| compound | space group | method | remark | result | experimental value |
|---|---|---|---|---|---|
| rhombohedral Ca$_2$Hf$_7$O$_{16}$ | R$\bar{3}$, rhombohedral | r2SCAN meta-GGA | - | lattice thermal conductivity along the a axis at 300 K from the Boltzmann transport equation with r2SCAN 4.72 W/mK; κ$_{ph}$(300 K) parallel to b from the Peierls–Boltzmann equation at the r²SCAN level 4.72 W/mK; c-axis lattice thermal conductivity at 300 K from the Boltzmann transport equation with r2SCAN 4.75 W/mK; phonon mean free path at which the normalized cumulative κ$_L$ reaches 0.5 (BTE with r2SCAN, T = 300 K) 40.6 nm; mean κ$_{lat}$ at 300 K with no phonon–isotope scattering (r2SCAN phonon BTE) 4.74 W/mK; r2SCAN BTE 4ph share of heat-carrying phonon scattering at T = 300 K 4.7 % | - |
| CdZnSeS | R3m | r2SCAN meta-GGA | - | lattice thermal conductivity along the a axis at 300 K from the Boltzmann transport equation with r2SCAN 5.44 W/mK; κ$_{ph}$(300 K) parallel to b from the Peierls–Boltzmann equation at the r²SCAN level 5.44 W/mK; c-axis lattice thermal conductivity at 300 K from the Boltzmann transport equation with r2SCAN 5.88 W/mK; phonon mean free path at which the normalized cumulative κ$_L$ reaches 0.5 (BTE with r2SCAN, T = 300 K) 118.4 nm; mean κ$_{lat}$ at 300 K with no phonon–isotope scattering (r2SCAN phonon BTE) 5.68 W/mK; r2SCAN BTE 4ph share of heat-carrying phonon scattering at T = 300 K 22.3 % | - |
| rhombohedral La$_3$ScO$_6$ | R$\bar{3}$, rhombohedral | r2SCAN meta-GGA | - | lattice thermal conductivity along the a axis at 300 K from the Boltzmann transport equation with r2SCAN 5.57 W/mK; κ$_{ph}$(300 K) parallel to b from the Peierls–Boltzmann equation at the r²SCAN level 5.57 W/mK; c-axis lattice thermal conductivity at 300 K from the Boltzmann transport equation with r2SCAN 4.91 W/mK; phonon mean free path at which the normalized cumulative κ$_L$ reaches 0.5 (BTE with r2SCAN, T = 300 K) 67.5 nm; mean κ$_{lat}$ at 300 K with no phonon–isotope scattering (r2SCAN phonon BTE) 5.35 W/mK; r2SCAN BTE 4ph share of heat-carrying phonon scattering at T = 300 K 2.8 % | - |
| tetragonal HgCd$_4$S$_5$ | I$\bar{4}$m2, tetragonal | r2SCAN meta-GGA | - | lattice thermal conductivity along the a axis at 300 K from the Boltzmann transport equation with r2SCAN 2.86 W/mK; κ$_{ph}$(300 K) parallel to b from the Peierls–Boltzmann equation at the r²SCAN level 2.86 W/mK; c-axis lattice thermal conductivity at 300 K from the Boltzmann transport equation with r2SCAN 1.27 W/mK; phonon mean free path at which the normalized cumulative κ$_L$ reaches 0.5 (BTE with r2SCAN, T = 300 K) 15.7 nm; mean κ$_{lat}$ at 300 K with no phonon–isotope scattering (r2SCAN phonon BTE) 2.38 W/mK; r2SCAN BTE 4ph share of heat-carrying phonon scattering at T = 300 K 31.4 % | - |
| orthorhombic BaCuScTe$_3$ | Cmcm, orthorhombic | r2SCAN+rVV10 | - | lattice thermal conductivity along the a axis at 300 K from the Boltzmann transport equation with r2SCAN 2.91 W/mK; κ$_{ph}$(300 K) parallel to b from the Peierls–Boltzmann equation at the r²SCAN level 1.21 W/mK; c-axis lattice thermal conductivity at 300 K from the Boltzmann transport equation with r2SCAN 1.68 W/mK; phonon mean free path at which the normalized cumulative κ$_L$ reaches 0.5 (BTE with r2SCAN, T = 300 K) 17.5 nm; mean κ$_{lat}$ at 300 K with no phonon–isotope scattering (r2SCAN phonon BTE) 1.95 W/mK; r2SCAN BTE 4ph share of heat-carrying phonon scattering at T = 300 K 11.1 % | - |
| orthorhombic La$_2$CuInSe$_5$ | Pnma, orthorhombic | r2SCAN meta-GGA | - | lattice thermal conductivity along the a axis at 300 K from the Boltzmann transport equation with r2SCAN 0.75 W/mK; κ$_{ph}$(300 K) parallel to b from the Peierls–Boltzmann equation at the r²SCAN level 1.37 W/mK; c-axis lattice thermal conductivity at 300 K from the Boltzmann transport equation with r2SCAN 0.69 W/mK; phonon mean free path at which the normalized cumulative κ$_L$ reaches 0.5 (BTE with r2SCAN, T = 300 K) 11.2 nm; mean κ$_{lat}$ at 300 K with no phonon–isotope scattering (r2SCAN phonon BTE) 0.94 W/mK; r2SCAN BTE 4ph share of heat-carrying phonon scattering at T = 300 K 12.6 % | - |
| monoclinic YTiNbO$_6$ | P2$_1$/c, monoclinic | r2SCAN meta-GGA | - | lattice thermal conductivity along the a axis at 300 K from the Boltzmann transport equation with r2SCAN 6.00 W/mK; κ$_{ph}$(300 K) parallel to b from the Peierls–Boltzmann equation at the r²SCAN level 4.69 W/mK; c-axis lattice thermal conductivity at 300 K from the Boltzmann transport equation with r2SCAN 3.56 W/mK; phonon mean free path at which the normalized cumulative κ$_L$ reaches 0.5 (BTE with r2SCAN, T = 300 K) 28.8 nm; mean κ$_{lat}$ at 300 K with no phonon–isotope scattering (r2SCAN phonon BTE) 4.76 W/mK; r2SCAN BTE 4ph share of heat-carrying phonon scattering at T = 300 K 3.8 % | - |
| orthorhombic Ac$_3$InS$_6$ | Cmc2$_1$, orthorhombic | r2SCAN+rVV10 | - | lattice thermal conductivity along the a axis at 300 K from the Boltzmann transport equation with r2SCAN 3.15 W/mK; κ$_{ph}$(300 K) parallel to b from the Peierls–Boltzmann equation at the r²SCAN level 2.85 W/mK; c-axis lattice thermal conductivity at 300 K from the Boltzmann transport equation with r2SCAN 4.19 W/mK; phonon mean free path at which the normalized cumulative κ$_L$ reaches 0.5 (BTE with r2SCAN, T = 300 K) 95.7 nm; mean κ$_{lat}$ at 300 K with no phonon–isotope scattering (r2SCAN phonon BTE) 3.40 W/mK; r2SCAN BTE 4ph share of heat-carrying phonon scattering at T = 300 K 5.4 % | - |
| La3YSc4O12 | Pm | r2SCAN meta-GGA | - | lattice thermal conductivity along the a axis at 300 K from the Boltzmann transport equation with r2SCAN 4.18 W/mK; κ$_{ph}$(300 K) parallel to b from the Peierls–Boltzmann equation at the r²SCAN level 3.88 W/mK; c-axis lattice thermal conductivity at 300 K from the Boltzmann transport equation with r2SCAN 3.55 W/mK; phonon mean free path at which the normalized cumulative κ$_L$ reaches 0.5 (BTE with r2SCAN, T = 300 K) 61.8 nm; mean κ$_{lat}$ at 300 K with no phonon–isotope scattering (r2SCAN phonon BTE) 3.87 W/mK; r2SCAN BTE 4ph share of heat-carrying phonon scattering at T = 300 K 9.4 % | - |
| tetragonal Hg$_2$SnS$_4$ | I$\bar{4}$2m, tetragonal | r2SCAN+rVV10 | - | lattice thermal conductivity along the a axis at 300 K from the Boltzmann transport equation with r2SCAN 0.71 W/mK; κ$_{ph}$(300 K) parallel to b from the Peierls–Boltzmann equation at the r²SCAN level 0.71 W/mK; c-axis lattice thermal conductivity at 300 K from the Boltzmann transport equation with r2SCAN 0.92 W/mK; phonon mean free path at which the normalized cumulative κ$_L$ reaches 0.5 (BTE with r2SCAN, T = 300 K) 25.2 nm; mean κ$_{lat}$ at 300 K with no phonon–isotope scattering (r2SCAN phonon BTE) 0.79 W/mK; r2SCAN BTE 4ph share of heat-carrying phonon scattering at T = 300 K 30.6 % | - |
| rhombohedral lead metastannate (PbSnO$_3$) | R$\bar{3}$, rhombohedral | r2SCAN+rVV10 | - | lattice thermal conductivity along the a axis at 300 K from the Boltzmann transport equation with r2SCAN 11.88 W/mK; κ$_{ph}$(300 K) parallel to b from the Peierls–Boltzmann equation at the r²SCAN level 11.88 W/mK; c-axis lattice thermal conductivity at 300 K from the Boltzmann transport equation with r2SCAN 1.87 W/mK; phonon mean free path at which the normalized cumulative κ$_L$ reaches 0.5 (BTE with r2SCAN, T = 300 K) 62.7 nm; mean κ$_{lat}$ at 300 K with no phonon–isotope scattering (r2SCAN phonon BTE) 8.60 W/mK; r2SCAN BTE 4ph share of heat-carrying phonon scattering at T = 300 K 4.5 % | - |
| tetragonal zinc aluminum telluride (ZnAl$_2$Te$_4$) | I$\bar{4}$, tetragonal | r2SCAN meta-GGA | - | lattice thermal conductivity along the a axis at 300 K from the Boltzmann transport equation with r2SCAN 6.02 W/mK; κ$_{ph}$(300 K) parallel to b from the Peierls–Boltzmann equation at the r²SCAN level 6.02 W/mK; c-axis lattice thermal conductivity at 300 K from the Boltzmann transport equation with r2SCAN 6.58 W/mK; phonon mean free path at which the normalized cumulative κ$_L$ reaches 0.5 (BTE with r2SCAN, T = 300 K) 99.9 nm; mean κ$_{lat}$ at 300 K with no phonon–isotope scattering (r2SCAN phonon BTE) 6.41 W/mK; r2SCAN BTE 4ph share of heat-carrying phonon scattering at T = 300 K 7.8 % | - |
| orthorhombic Sr$_3$Ag$_2$O$_5$ | Immm, orthorhombic | r2SCAN meta-GGA | without scattering by electrons or spins | lattice thermal conductivity along the a axis at 300 K from the Boltzmann transport equation with r2SCAN 2.95 W/mK; κ$_{ph}$(300 K) parallel to b from the Peierls–Boltzmann equation at the r²SCAN level 4.61 W/mK; c-axis lattice thermal conductivity at 300 K from the Boltzmann transport equation with r2SCAN 3.40 W/mK; mean κ$_{lat}$ at 300 K with no phonon–isotope scattering (r2SCAN phonon BTE) 3.66 W/mK; lattice thermal conductivity along the most conductive direction at 300 K (BTE, r2SCAN) 4.61 W/mK | - |
| AgMg2GaTe4 | I-42m | r2SCAN meta-GGA | - | lattice thermal conductivity along the a axis at 300 K from the Boltzmann transport equation with r2SCAN 2.75 W/mK; κ$_{ph}$(300 K) parallel to b from the Peierls–Boltzmann equation at the r²SCAN level 2.75 W/mK; c-axis lattice thermal conductivity at 300 K from the Boltzmann transport equation with r2SCAN 2.73 W/mK; phonon mean free path at which the normalized cumulative κ$_L$ reaches 0.5 (BTE with r2SCAN, T = 300 K) 102.9 nm; mean κ$_{lat}$ at 300 K with no phonon–isotope scattering (r2SCAN phonon BTE) 2.78 W/mK; r2SCAN BTE 4ph share of heat-carrying phonon scattering at T = 300 K 22.0 % | - |
| Ba2ZnN2 | I4/mmm | r2SCAN meta-GGA | - | lattice thermal conductivity along the a axis at 300 K from the Boltzmann transport equation with r2SCAN 2.65 W/mK; κ$_{ph}$(300 K) parallel to b from the Peierls–Boltzmann equation at the r²SCAN level 2.65 W/mK; c-axis lattice thermal conductivity at 300 K from the Boltzmann transport equation with r2SCAN 3.27 W/mK; phonon mean free path at which the normalized cumulative κ$_L$ reaches 0.5 (BTE with r2SCAN, T = 300 K) 8.0 nm; mean κ$_{lat}$ at 300 K with no phonon–isotope scattering (r2SCAN phonon BTE) 2.88 W/mK; r2SCAN BTE 4ph share of heat-carrying phonon scattering at T = 300 K 14.8 % | - |
| CuAu-ordered InAlAs$_2$ | P$\bar{4}$m2, tetragonal | r2SCAN meta-GGA | - | lattice thermal conductivity along the a axis at 300 K from the Boltzmann transport equation with r2SCAN 27.92 W/mK; κ$_{ph}$(300 K) parallel to b from the Peierls–Boltzmann equation at the r²SCAN level 27.92 W/mK; c-axis lattice thermal conductivity at 300 K from the Boltzmann transport equation with r2SCAN 20.48 W/mK; phonon mean free path at which the normalized cumulative κ$_L$ reaches 0.5 (BTE with r2SCAN, T = 300 K) 209.9 nm; mean κ$_{lat}$ at 300 K with no phonon–isotope scattering (r2SCAN phonon BTE) 25.50 W/mK; r2SCAN BTE 4ph share of heat-carrying phonon scattering at T = 300 K 13.6 % | - |
| GeSi7 | P-43m | r2SCAN meta-GGA | - | lattice thermal conductivity along the a axis at 300 K from the Boltzmann transport equation with r2SCAN 68.64 W/mK; κ$_{ph}$(300 K) parallel to b from the Peierls–Boltzmann equation at the r²SCAN level 68.64 W/mK; c-axis lattice thermal conductivity at 300 K from the Boltzmann transport equation with r2SCAN 68.64 W/mK; phonon mean free path at which the normalized cumulative κ$_L$ reaches 0.5 (BTE with r2SCAN, T = 300 K) 333.8 nm; mean κ$_{lat}$ at 300 K with no phonon–isotope scattering (r2SCAN phonon BTE) 76.44 W/mK; r2SCAN BTE 4ph share of heat-carrying phonon scattering at T = 300 K 5.1 % | - |
| monoclinic Ca$_6$Al$_2$O | C2/m, monoclinic | r2SCAN meta-GGA | without scattering by electrons or spins; metallic, and in good metals electrons carry most of the heat; the lattice part leaves out scattering by electrons, so may be too high | lattice thermal conductivity along the a axis at 300 K from the Boltzmann transport equation with r2SCAN 1.92 W/mK; κ$_{ph}$(300 K) parallel to b from the Peierls–Boltzmann equation at the r²SCAN level 1.52 W/mK; c-axis lattice thermal conductivity at 300 K from the Boltzmann transport equation with r2SCAN 1.56 W/mK; mean κ$_{lat}$ at 300 K with no phonon–isotope scattering (r2SCAN phonon BTE) 1.74 W/mK; lattice thermal conductivity along the most conductive direction at 300 K (BTE, r2SCAN) 2.10 W/mK | - |
| orthorhombic RbGe$_3$As$_3$ | Pnma, orthorhombic | r2SCAN meta-GGA | - | lattice thermal conductivity along the a axis at 300 K from the Boltzmann transport equation with r2SCAN 0.85 W/mK; κ$_{ph}$(300 K) parallel to b from the Peierls–Boltzmann equation at the r²SCAN level 4.54 W/mK; c-axis lattice thermal conductivity at 300 K from the Boltzmann transport equation with r2SCAN 0.35 W/mK; phonon mean free path at which the normalized cumulative κ$_L$ reaches 0.5 (BTE with r2SCAN, T = 300 K) 14.9 nm; mean κ$_{lat}$ at 300 K with no phonon–isotope scattering (r2SCAN phonon BTE) 2.00 W/mK; r2SCAN BTE 4ph share of heat-carrying phonon scattering at T = 300 K 9.6 % | - |
| cubic Ca$_6$SnO$_8$ | Fm$\bar{3}$m, cubic | r2SCAN meta-GGA | - | lattice thermal conductivity along the a axis at 300 K from the Boltzmann transport equation with r2SCAN 8.66 W/mK; κ$_{ph}$(300 K) parallel to b from the Peierls–Boltzmann equation at the r²SCAN level 8.66 W/mK; c-axis lattice thermal conductivity at 300 K from the Boltzmann transport equation with r2SCAN 8.66 W/mK; phonon mean free path at which the normalized cumulative κ$_L$ reaches 0.5 (BTE with r2SCAN, T = 300 K) 57.5 nm; mean κ$_{lat}$ at 300 K with no phonon–isotope scattering (r2SCAN phonon BTE) 8.77 W/mK; r2SCAN BTE 4ph share of heat-carrying phonon scattering at T = 300 K 3.7 % | - |
| monoclinic Mg$_3$SeS$_2$ | Cc, monoclinic | r2SCAN meta-GGA | - | lattice thermal conductivity along the a axis at 300 K from the Boltzmann transport equation with r2SCAN 14.25 W/mK; κ$_{ph}$(300 K) parallel to b from the Peierls–Boltzmann equation at the r²SCAN level 12.07 W/mK; c-axis lattice thermal conductivity at 300 K from the Boltzmann transport equation with r2SCAN 14.32 W/mK; phonon mean free path at which the normalized cumulative κ$_L$ reaches 0.5 (BTE with r2SCAN, T = 300 K) 104.3 nm; mean κ$_{lat}$ at 300 K with no phonon–isotope scattering (r2SCAN phonon BTE) 14.06 W/mK; r2SCAN BTE 4ph share of heat-carrying phonon scattering at T = 300 K 8.0 % | - |
| Cd2ZnO3 | Imm2 | r2SCAN meta-GGA | - | lattice thermal conductivity along the a axis at 300 K from the Boltzmann transport equation with r2SCAN 12.37 W/mK; κ$_{ph}$(300 K) parallel to b from the Peierls–Boltzmann equation at the r²SCAN level 9.08 W/mK; c-axis lattice thermal conductivity at 300 K from the Boltzmann transport equation with r2SCAN 9.93 W/mK; phonon mean free path at which the normalized cumulative κ$_L$ reaches 0.5 (BTE with r2SCAN, T = 300 K) 37.8 nm; mean κ$_{lat}$ at 300 K with no phonon–isotope scattering (r2SCAN phonon BTE) 10.77 W/mK; r2SCAN BTE 4ph share of heat-carrying phonon scattering at T = 300 K 15.3 % | - |
| zinc-blende CdTe | F-43m | r2SCAN+rVV10 | - | lattice thermal conductivity along the a axis at 300 K from the Boltzmann transport equation with r2SCAN 5.58 W/mK; κ$_{ph}$(300 K) parallel to b from the Peierls–Boltzmann equation at the r²SCAN level 5.58 W/mK; c-axis lattice thermal conductivity at 300 K from the Boltzmann transport equation with r2SCAN 5.58 W/mK; phonon mean free path at which the normalized cumulative κ$_L$ reaches 0.5 (BTE with r2SCAN, T = 300 K) 158.0 nm; mean κ$_{lat}$ at 300 K with no phonon–isotope scattering (r2SCAN phonon BTE) 5.72 W/mK; r2SCAN BTE 4ph share of heat-carrying phonon scattering at T = 300 K 35.1 % | thermal conductivity = 0.06 W/(cm K) (298 K, approximate value) |
| monoclinic Ba$_2$PrOsO$_6$ | C2/m, monoclinic | r2SCAN meta-GGA | without scattering by spins | lattice thermal conductivity along the a axis at 300 K from the Boltzmann transport equation with r2SCAN 1.88 W/mK; κ$_{ph}$(300 K) parallel to b from the Peierls–Boltzmann equation at the r²SCAN level 1.75 W/mK; c-axis lattice thermal conductivity at 300 K from the Boltzmann transport equation with r2SCAN 1.93 W/mK; mean κ$_{lat}$ at 300 K with no phonon–isotope scattering (r2SCAN phonon BTE) 1.87 W/mK; lattice thermal conductivity along the most conductive direction at 300 K (BTE, r2SCAN) 1.96 W/mK | - |
| MgAgBi | F-43m | r2SCAN+rVV10 | without scattering by electrons; metallic, and in good metals electrons carry most of the heat; the lattice part leaves out scattering by electrons, so may be too high | lattice thermal conductivity along the a axis at 300 K from the Boltzmann transport equation with r2SCAN 2.91 W/mK; κ$_{ph}$(300 K) parallel to b from the Peierls–Boltzmann equation at the r²SCAN level 2.91 W/mK; c-axis lattice thermal conductivity at 300 K from the Boltzmann transport equation with r2SCAN 2.91 W/mK; mean κ$_{lat}$ at 300 K with no phonon–isotope scattering (r2SCAN phonon BTE) 2.92 W/mK; lattice thermal conductivity along the most conductive direction at 300 K (BTE, r2SCAN) 2.91 W/mK | - |
| chalcopyrite AGSe | I$\bar{4}$2d, tetragonal | r2SCAN meta-GGA | - | lattice thermal conductivity along the a axis at 300 K from the Boltzmann transport equation with r2SCAN 0.87 W/mK; κ$_{ph}$(300 K) parallel to b from the Peierls–Boltzmann equation at the r²SCAN level 0.87 W/mK; c-axis lattice thermal conductivity at 300 K from the Boltzmann transport equation with r2SCAN 0.77 W/mK; phonon mean free path at which the normalized cumulative κ$_L$ reaches 0.5 (BTE with r2SCAN, T = 300 K) 8.8 nm; mean κ$_{lat}$ at 300 K with no phonon–isotope scattering (r2SCAN phonon BTE) 0.84 W/mK; r2SCAN BTE 4ph share of heat-carrying phonon scattering at T = 300 K 34.0 % | thermal conductivity = 1.1 W/(m K) (single crystal, in the basal plane), thermal conductivity = 1 W/(m K) (single crystal, along c) |
| rippite (KNbSi$_2$O$_7$) | - | r2SCAN meta-GGA | - | lattice thermal conductivity along the a axis at 300 K from the Boltzmann transport equation with r2SCAN 2.25 W/mK; κ$_{ph}$(300 K) parallel to b from the Peierls–Boltzmann equation at the r²SCAN level 2.25 W/mK; c-axis lattice thermal conductivity at 300 K from the Boltzmann transport equation with r2SCAN 1.57 W/mK; phonon mean free path at which the normalized cumulative κ$_L$ reaches 0.5 (BTE with r2SCAN, T = 300 K) 3.2 nm; mean κ$_{lat}$ at 300 K with no phonon–isotope scattering (r2SCAN phonon BTE) 2.06 W/mK; r2SCAN BTE 4ph share of heat-carrying phonon scattering at T = 300 K 23.9 % | - |
| dolomite-type MgSn(BO$_3$)$_2$ | - | r2SCAN+rVV10 | - | lattice thermal conductivity along the a axis at 300 K from the Boltzmann transport equation with r2SCAN 19.26 W/mK; κ$_{ph}$(300 K) parallel to b from the Peierls–Boltzmann equation at the r²SCAN level 19.26 W/mK; c-axis lattice thermal conductivity at 300 K from the Boltzmann transport equation with r2SCAN 13.58 W/mK; phonon mean free path at which the normalized cumulative κ$_L$ reaches 0.5 (BTE with r2SCAN, T = 300 K) 64.8 nm; mean κ$_{lat}$ at 300 K with no phonon–isotope scattering (r2SCAN phonon BTE) 18.21 W/mK; r2SCAN BTE 4ph share of heat-carrying phonon scattering at T = 300 K 2.9 % | - |
| tetragonal strontium gallium tantalate (Sr$_2$GaTaO$_6$) | I4/m, tetragonal | r2SCAN meta-GGA | - | lattice thermal conductivity along the a axis at 300 K from the Boltzmann transport equation with r2SCAN 4.16 W/mK; κ$_{ph}$(300 K) parallel to b from the Peierls–Boltzmann equation at the r²SCAN level 4.16 W/mK; c-axis lattice thermal conductivity at 300 K from the Boltzmann transport equation with r2SCAN 5.02 W/mK; phonon mean free path at which the normalized cumulative κ$_L$ reaches 0.5 (BTE with r2SCAN, T = 300 K) 3.2 nm; mean κ$_{lat}$ at 300 K with no phonon–isotope scattering (r2SCAN phonon BTE) 4.45 W/mK; r2SCAN BTE 4ph share of heat-carrying phonon scattering at T = 300 K 14.8 % | - |
| tetragonal AgZn$_2$AlO$_4$ | I$\bar{4}$2m, tetragonal | r2SCAN meta-GGA | - | lattice thermal conductivity along the a axis at 300 K from the Boltzmann transport equation with r2SCAN 4.56 W/mK; κ$_{ph}$(300 K) parallel to b from the Peierls–Boltzmann equation at the r²SCAN level 4.56 W/mK; c-axis lattice thermal conductivity at 300 K from the Boltzmann transport equation with r2SCAN 3.66 W/mK; phonon mean free path at which the normalized cumulative κ$_L$ reaches 0.5 (BTE with r2SCAN, T = 300 K) 12.6 nm; mean κ$_{lat}$ at 300 K with no phonon–isotope scattering (r2SCAN phonon BTE) 4.35 W/mK; r2SCAN BTE 4ph share of heat-carrying phonon scattering at T = 300 K 22.2 % | - |
| chalcopyrite BeGeAs$_2$ | - | r2SCAN meta-GGA | - | lattice thermal conductivity along the a axis at 300 K from the Boltzmann transport equation with r2SCAN 46.46 W/mK; κ$_{ph}$(300 K) parallel to b from the Peierls–Boltzmann equation at the r²SCAN level 46.46 W/mK; c-axis lattice thermal conductivity at 300 K from the Boltzmann transport equation with r2SCAN 45.25 W/mK; phonon mean free path at which the normalized cumulative κ$_L$ reaches 0.5 (BTE with r2SCAN, T = 300 K) 328.6 nm; mean κ$_{lat}$ at 300 K with no phonon–isotope scattering (r2SCAN phonon BTE) 48.78 W/mK; four-phonon contribution to the total scattering rate of heat-carrying phonons at 300 K (r2SCAN) 6 % | - |
| orthorhombic NaTa$_3$O$_8$ | Ibam, orthorhombic | r2SCAN meta-GGA | - | lattice thermal conductivity along the a axis at 300 K from the Boltzmann transport equation with r2SCAN 4.04 W/mK; κ$_{ph}$(300 K) parallel to b from the Peierls–Boltzmann equation at the r²SCAN level 2.99 W/mK; c-axis lattice thermal conductivity at 300 K from the Boltzmann transport equation with r2SCAN 2.44 W/mK; phonon mean free path at which the normalized cumulative κ$_L$ reaches 0.5 (BTE with r2SCAN, T = 300 K) 8.0 nm; mean κ$_{lat}$ at 300 K with no phonon–isotope scattering (r2SCAN phonon BTE) 3.16 W/mK; r2SCAN BTE 4ph share of heat-carrying phonon scattering at T = 300 K 12.9 % | - |